Computed values

monoclinic (P21/c) Hf0.5Zr0.5O2 with K on 6.25% of the cation sites and compensating vacancies on 4.69% of the O sites, stress-free, one quasi-random Hf15Zr15K2O61 cell by r2SCAN meta-GGA (remark: not checked against measurements) → orientationally averaged ε<sub>∞</sub> 4.53
polar orthorhombic (Pca21) Hf0.5Zr0.5O2 with Li on 6.25% of the cation sites and compensating vacancies on 4.69% of the O sites, stress-free, one quasi-random Hf15Zr15Li2O61 cell by r2SCAN+rVV10 (remark: not checked against measurements; the polar phase is strongly distorted) → orientationally averaged ε<sub>∞</sub> 4.71
monoclinic (P21/c) ZrO2 with Y on 12.5% of the cation sites, Si on 6.25% of the cation sites and compensating vacancies on 3.12% of the O sites, stress-free, one quasi-random Zr26Y4Si2O62 cell by HSE06 hybrid DFT (remark: not checked against measurements; the monoclinic phase is strongly distorted) → orientationally averaged ε<sub>∞</sub> 4.22
Sc,P-codoped polar orthorhombic Hf<sub>0.5</sub>Zr<sub>0.5</sub>O<sub>2</sub> (Pca2₁) with 6.25% Sc and 6.25% P on the cation sites, σ = 0, single SQS configuration, Hf<sub>14</sub>Zr<sub>14</sub>Sc<sub>2</sub>P<sub>2</sub>O<sub>64</sub> by HSE06 hybrid DFT (remark: not checked against measurements) → orientationally averaged ε<sub>∞</sub> 4.43
Sc-substituted m-phase Hf<sub>0.25</sub>Zr<sub>0.75</sub>O<sub>2</sub> (P21/c) with a Sc cation fraction of 12.5% and a compensating O-vacancy fraction of 3.12%, σ = 0, single SQS configuration, Zr<sub>21</sub>Hf<sub>7</sub>Sc<sub>4</sub>O<sub>62</sub> by DFT-LDA (remark: not checked against measurements) → orientationally averaged ε<sub>∞</sub> 5.10
Sr,W-codoped polar orthorhombic HfO<sub>2</sub> (Pca2₁) with 3.12% Sr and 3.12% W on the cation sites, σ = 0, single SQS configuration, Hf<sub>30</sub>SrWO<sub>64</sub> by HSE06 hybrid DFT (remark: not checked against measurements) → orientationally averaged ε<sub>∞</sub> 4.44
Pca2₁ ZrO<sub>2</sub> with 3.12% Y on cation sites and 1.56% Cl on anion sites, σ = 0, single SQS configuration, Zr<sub>31</sub>YO<sub>63</sub>Cl by DFT-LDA (remark: not checked against measurements) → orientationally averaged ε<sub>∞</sub> 5.50
monoclinic Hf<sub>0.25</sub>Zr<sub>0.75</sub>O<sub>2</sub> (P21/c) alloyed with Ti at 3.12% of the metal sites, σ = 0, single SQS configuration, Zr<sub>24</sub>Hf<sub>7</sub>TiO<sub>64</sub> by DFT-LDA (remark: not checked against measurements) → orientationally averaged ε<sub>∞</sub> 5.30
polar orthorhombic (Pca21) ZrO2 with Ca on 6.25% of the cation sites and Ta on 12.5% of the cation sites, stress-free, one quasi-random Zr26Ta4Ca2O64 cell by r2SCAN meta-GGA (remark: not checked against measurements) → orientationally averaged ε<sub>∞</sub> 5.03
Ga-substituted m-phase Hf<sub>0.75</sub>Zr<sub>0.25</sub>O<sub>2</sub> (P21/c) with a Ga cation fraction of 12.5% and a compensating O-vacancy fraction of 3.12%, σ = 0, single SQS configuration, Hf<sub>21</sub>Zr<sub>7</sub>Ga<sub>4</sub>O<sub>62</sub> by DFT-LDA (remark: not checked against measurements) → orientationally averaged ε<sub>∞</sub> 4.94
monoclinic (P21/c) Hf0.5Zr0.5O2 with Sc on 3.12% of the cation sites and H on 1.56% of the anion sites, stress-free, one quasi-random Zr16Hf15ScO63H cell by r2SCAN meta-GGA (remark: not checked against measurements) → orientationally averaged ε<sub>∞</sub> 4.70